Computed values

lanthanum beryllium arsenide LaBe$_{3}$As$_{3}$ (P$\bar{3}$1m, No. 162) by r2SCAN -> calculated band gap 0.67 eV
LaTaON$_{2}$ (I2$_{1}$2$_{1}$2$_{1}$, No. 24) by DD-r²SCANH with spin-orbit coupling -> calculated band gap 1.78 eV; vs observed: LaTaON2 (perovskite): optical gap 2.0 eV (powder, from absorption onset wavelength, diffuse reflectance)
sodium gold arsenide Na$_{2}$AuAs (Cmcm, No. 63) by r2SCAN -> calculated band gap 0.61 eV
lead manganese thorium oxide PbMn$_{2}$ThO$_{6}$ (Pmc2$_{1}$, No. 26) by r²SCAN+rVV10 -> calculated band gap 0.00 eV
potassium barium tin antimonide KBa$_{3}$SnSb (R3m, No. 160) by r²SCAN+rVV10 -> calculated band gap 0.57 eV
barium strontium lutetium oxide BaSrLu$_{2}$O$_{5}$ (P4/mmm, No. 123) by HSE06 -> calculated band gap 4.04 eV
CaAlBO$_{4}$ (I$\bar{4}$, No. 82) by HSE06 -> calculated band gap 7.27 eV
NaAu3Se2 (P-3m1) by HSE06 -> calculated band gap 1.34 eV
CuNiO(SO4) (C2/c) by r²SCANh -> calculated band gap 2.62 eV
ScB12 (Fm-3m) by r2SCAN -> calculated band gap 0.00 eV; vs observed: ScB12 (phase not stated): band gap 0 eV (a metal, no gap)
silver palladium bromide Ag$_{2}$PdBr$_{4}$ (C2/m, No. 12) by HSE06 -> calculated band gap 1.33 eV
ordered Cd$_{0.5}$Zn$_{0.5}$I$_{2}$ (Pm, No. 6) by r²SCAN+rVV10 -> calculated band gap 1.00 eV
Ce$_{2}$Rh$_{2}$In intermetallic (P4/mbm, No. 127) by r2SCAN -> calculated band gap 0.00 eV
ternary skutterudite Co$_{2}$Ge$_{3}$Te$_{3}$ by HSE06 -> calculated band gap 1.10 eV; vs observed: band gap 0.77 eV (n-type)
calcium boride CaB$_{4}$ (Pnma, No. 62) by HSE06 -> calculated band gap 0.26 eV
manganese niobium nitride Mn$_{2}$NbN$_{3}$ (Cc, No. 9) by r2SCAN -> calculated band gap 1.17 eV
PdPtCuZn intermetallic (F$\bar{4}$3m, No. 216) by r2SCAN -> calculated band gap 0.00 eV
sodium lithium gold sulfide Na$_{2}$Li$_{3}$AuS$_{3}$ (C2/m, No. 12) by DD-r²SCANH with spin-orbit coupling -> calculated band gap 4.04 eV
potassium chromium sulfide K$_{2}$CrS$_{2}$ (Immm, No. 71) by HSE06 -> calculated band gap 2.75 eV
GaTeBr (Pnma, No. 62) by r²SCAN+D4 -> calculated band gap 2.49 eV
calcite LuBO3 (R-3c) by PBE0 -> calculated band gap 7.65 eV
barium hafnium oxide Ba$_{2}$Hf$_{3}$O$_{8}$ (Cmmm, No. 65) by DD-r²SCANH with spin-orbit coupling -> calculated band gap 5.93 eV
ordered Li$_{4}$Sn$_{0.5}$Si$_{0.5}$ (C2/m, No. 12) by r2SCAN -> calculated band gap 0.00 eV
Te$_{2}$SO$_{7}$ (Pmn2$_{1}$, No. 31) by an optimally tuned hybrid with spin-orbit coupling -> calculated band gap 5.49 eV
FeB-type YNi by r2SCAN -> calculated band gap 0.00 eV
BaCuSn$_{3}$ intermetallic (I4mm, No. 107) by PBE -> calculated band gap 0.00 eV
lutetium hafnium oxide Lu$_{2}$Hf$_{5}$O$_{13}$ (P1, No. 1) by PBE -> calculated band gap 4.23 eV
HfMoO$_{4}$(TeO$_{3}$) (P$\bar{3}$, No. 147) by HSE06 -> calculated band gap 5.12 eV
Rb$_{2}$TaO$_{3}$F (I4mm, No. 107) by HSEsol -> calculated band gap 3.74 eV
nickel aluminum oxide NiAlO$_{3}$ (R3, No. 146) by HSE06 -> calculated band gap 1.83 eV
potassium barium bromide KBaBr$_{3}$ (R$\bar{3}$, No. 148) by GW (G0W0 from r²SCAN) -> calculated band gap 7.34 eV
thallium bismuth mercury fluoride TlBiHgF$_{6}$ (P$\bar{6}$, No. 174) by HSE06 -> calculated band gap 3.14 eV